DFT results

Formula & Space group & Case & Method & Remark & Result \\
\hline
β-Si$_{3}$N$_{4}$(0001) surface with 6.0 F atoms and 6.0 NH groups per nm² & - & etch step (*N)SiF3 + HF(g) + H2O(g) → *NH + H2O(g) + SiF4(g) (HF breaking the last Si-N back bond, with H2O as the proton's relay; once the site has reacted with 2 HF), 1.50 nm² surface cell & HSE06-D3(BJ)//r2SCAN+rVV10 with a ωB97M-V cluster correction & not checked against measurements & co-adsorption energy of the two reactant molecules (negative if bound) -0.94 eV; ΔE$_{rxn}$ with reactants and products at infinite separation -0.75 eV; energy of the adsorbed products relative to the separated reactants -1.49 eV; energy change on desorption of both gaseous product molecules 0.74 eV \\
silicon substituted for carbon near the interface of SiO$_{2}$ with the (1$\bar{1}$00) face of 4H-SiC & - & 4H-SiC region, 5.6 Å from interface no. 1, 4 Si in the site's first coordination shell & TASK & one site in one model; the same calculation in HSE06 missed its lab check & +1/0 trap level above the valence band edge of 4H-SiC 0.14 eV \\
trivalent Si (one dangling bond, neighbors Ge, O and Si) near the interface between SiO$_{2}$ and (001)-oriented Si$_{0.5}$Ge$_{0.5}$ epitaxially strained to Si & - & 0.7 Å into the Si0.5Ge0.5 from interface 2, total charge 0, reaction: Si• + HF → Si-F + H & DFT-HSE06 & one path at one site in one model; an end point may not be fully relaxed; not checked against measurements & ΔE$_{rxn}$ (separated reactants → separated products) 0.35 eV \\
monoclinic HfO$_{2}$ & P2$_{1}$/c & strontium-on-hafnium substitution next to a tantalum-on-hafnium substitution, charge -2, spin 1/2, about C1 symmetry, nucleus: Ta with 7 O at 1.94 to 2.29 Å, part of the defect and with the most spin & r2SCAN on HSE06 geometries & - & spin density integrated over the atom's Voronoi cell 0.629 electrons \\
rutile GeO2 & P42/mnm & Y on Ge's site, charge +1, spin 1, about C2v symmetry, nucleus: Ge with 6 O at 1.83 to 1.98 Å, 1.98 Å from the atom with the most spin, mean of 2 alike & r2SCAN on HSE06 geometries & - & C$_{Q}$(⁷³Ge) 16.1 MHz; spin density integrated over the atom's Voronoi cell -0.009 electrons \\
aqueous HF/H$_{3}$O⁺ etching of the Si-N bond of SiF$_{2}$-NH within the SiF$_{2}$NH(SiH$_{2}$NH) ring (cluster representing silicon nitride) & - & microsolvated by 3 additional H2O, c(preassociated etchant) = 1 mol/L, associative path & PBE0-D3(BJ)/SMD//B3LYP-D4 & this method missed its lab check; rough, as its top isn't a saddle; ωB97M-V's Si-N barriers are far below those from measured etch rates & maximum Gibbs energy rise from the reactants or any minimum to a later transition state at 25 °C 28.9 kJ mol⁻¹; log10 k (Eyring, per bond, k in s⁻¹, 25 °C, 1 M preassociated etchant) 7.7 \\
pristine NiAl(110) & - & ordered monolayer of the carboxylic acid C5H10O2 (R-COOH → RCOO* + ½ H2, R = butyl), surface density 4.33 molecules per nm², 1 in each cell & r2SCAN+rVV10 on rev-vdW-DF2 geometries & this kind of calculation missed its lab check; such changes were mostly too negative & work function shift ΔΦ on coating -2.01 eV \\
ordered In$_{0.5}$Ga$_{0.5}$As & - & As recoil, zinc blende with CuAu ordering, recoil atom bonded to 2 Ga and 2 In, 144-atom cell, T = 0 K, recoil about 3° off [$\bar{1}$$\bar{1}$$\bar{1}$], 2° away from the closest nearest-neighbour bond direction, passing 0.1 Å from the In atom 2.6 Å ahead, one MD trajectory, recoil energy 11.9 eV & r2SCAN molecular dynamics & - & PKA kinetic energy at t = 62.01 fs 2.08 eV; PKA kinetic energy at t = 91.34 fs 0.99 eV; PKA kinetic energy at t = 134.36 fs 0.41 eV; PKA kinetic energy at t = 201.86 fs 0.02 eV; PKA kinetic energy at t = 306.86 fs 0.42 eV; PKA kinetic energy at t = 451.32 fs 0.04 eV \\